BaPd3In2 [P6/mmm] / r2SCAN meta-GGA / interband contribution to ε_2 at 3 eV: 9.6 / interband contribution to ε_2 at 5 eV: 5.1